At the r²SCAN level, Li<sub>4</sub>CoN<sub>2</sub> (space group Pmm2, #25) shows a largest atomic moment of 1.96 μB, a magnetisation of 0.00 T and a lead of parallel spins over the best other order of -353 meV per magnetic atom. According to r2SCAN+rVV10, La2Cu4O7 (space group C2/m) has a computed band gap of 0.31 eV.